NaReF6 [Fm-3m], Cr_Re defect, 1/4 substitution
functional: r2SCAN
remark: doubtful: the run may have ended in a false, metastable or unconverged electronic or spin state
doped-site bond distance d_avg, averaged over the 6 nearest neighbours: 1.813 Å

V3Sn [P4/mmm], neutral V-on-Sn antisite, 32-atom cell, V-rich
functional: r2SCAN
energy of formation: 0.30 eV

V2MnPd8 [C2/m], (100) surface plane, 13.2-Å-thick slab
functional: HSE06
theoretical band-gap energy: 0.00 eV

FrYO2 [P63/mmc], neutral O_i defect, vs. pure elements, 32 atoms/cell
functional: PBEsol
energy of formation: 2.19 eV

Pd2Ni [Immm]
functional: HSE06
theoretical band-gap energy: 0.00 eV

Al5As3Se3 [Pmm2]
functional: HSE06
theoretical band-gap energy: 2.12 eV

ordered Mg0.25Zn0.75Se [P-43m]
functional: WC
theoretical widest DOS gap near the Fermi level E_F: 1.402 eV
theoretical occupied-unoccupied gap: 1.402 eV

Pd3AuZn4 [P4/mmm], (110) surface, 10.2 Å film
functional: r2SCAN
γ_surf: 1.31 J m-2

Sc3Zr [P63/mmc]
functional: HSE06
remark: doubtful: it includes the strain energy of another functional's geometry
enthalpy of formation: 0.00 eV per atom

Ta2WCu, slab model of the (110) surface, thickness ~9 Å, Pt replacing the outermost Cu atoms
functional: LDA
density of states within about 0.2 eV of the Fermi energy: 0.779 states/eV per atom

Ag3TaSe2Te2 [Cmm2], neutral V_Ta defect, 32 atoms per supercell
functional: mTASK
remark: doubtful: the moment doesn't fit the electron count, so bands are partly filled on this k-mesh
net μ_spin per cell: 1.535 Bohr magnetons
largest single-site spin moment (m_max): 0.312 Bohr magnetons

In3B2PAs4 [Imm2], (100) surface plane, 3.8-Å-thick slab
functional: mBEEF
E_vac − E_CBM: 4.06 eV

Ta2Co [I4/mcm]
functional: HISS
density of states within about 0.4 eV of the Fermi energy: 0.618 states/eV per atom

Hf5Te4 [I4/m], (101) surface plane, 14.1-Å-thick slab
functional: SOGGA
work function φ: 3.67 eV

Pb2CdS3 [Immm]
functional: PBEsol
m_h* (harmonic average over directions): 0.240 m₀
Hill-averaged shear modulus G_H: 27.63 GPa
Young's modulus (Voigt–Reuss–Hill average): 72.66 GPa
polycrystalline Poisson's ratio ν (Hill average): 0.315
polycrystalline longitudinal sound velocity: 3.750 km/s

MgCo2As2 [Fmmm]
functional: PBEsol+SOC
magnetic moment: 0.19 Bohr magnetons per atom

ZrSn3Se8 [P2/m]
functional: r²SCAN+D3(BJ)
remark: doubtful
density of states within about 0.4 eV of the Fermi energy: 0.127 states/eV per atom

CsCaP [P4/nmm], neutral P interstitial, 48-atom cell
functional: r2SCAN
net μ_spin per cell: 1 Bohr magnetons
largest single-site spin moment (m_max): 0.195 Bohr magnetons

MgAg2MnO4 [P2/m], neutral V_Ag defect (site 1 of 2), 32 atoms per supercell
functional: HSE06
theoretical widest DOS gap near the Fermi level E_F: 1.116 eV
theoretical occupied-unoccupied gap: 0.056 eV
net μ_spin per cell: 11 Bohr magnetons
largest single-site spin moment (m_max): 3.051 Bohr magnetons

Hf2Pd3Ag [P4mm], neutral C interstitial, 24-atom cell
functional: r²SCAN+SOC
density of states within about 0.4 eV of the Fermi energy: 0.312 states/eV per atom

Fe2AgS3 [Cmce], N_S defect (4-fold site), 1/12 substitution
functional: LDA
remark: doubtful: it includes the strain energy of another functional's geometry
substitutional energy: 0.88 eV

AgZnGaTe3 [Cm], (010) surface plane, 10.8-Å-thick slab
functional: SCAN
IP: 5.29 eV

oP10-CrB4
functional: PBEsol
enthalpy of formation: -0.35 eV per atom

Li2BaCd2SiGe [C2/m]
functional: PBEsol
enthalpy of formation: -0.39 eV per atom

Ti2MoNi9 [P4/mmm], neutral Ni_Ti defect, 48 atoms per supercell
functional: LDA
density of states within about 0.4 eV of the Fermi energy: 0.990 states/eV per atom

CaO [P63/mmc], (10-11) surface plane, 8.3-Å-thick slab
functional: MACE-MPA-0 (machine-learned potential)
γ_surf: 1.12 J m-2
experiment: CaO (Fm-3m): mean surface energy = 1.31 J/m² (heat of solution)

BaCu2InSeS3 [Cm]
functional: PBEsol
density of states within about 0.4 eV of the Fermi energy: 0.323 states/eV per atom
excess enthalpy over a mechanical mixture of I-42m BaCu2InS4 and I-42m BaCu2InSe4: 4.753 meV atom⁻¹

Ni3Cu3Al2 [R3m], Ag_Cu defect (next to 4 Al, 1 Cu and 3 Ni), 1/12 substitution
functional: PBEsol
substitutional energy: 0.73 eV

Cr6N2AsP [I-42m]
functional: PBEsol+DMFT
theoretical band-gap energy: 0.00 eV

Rb2ZrBr6 [Fm-3m]
functional: PBEsol
theoretical band-gap energy: 2.63 eV

Mg5Cu, (10-10) film, about 9 Å thick ({11-20} on the underlying hexagonal axes)
functional: sX-LDA
work function φ: 3.68 eV

SbAsO3 [P21/c], atomically thin sheet, 2-layer stack
functional: rVV10
IP: 5.95 eV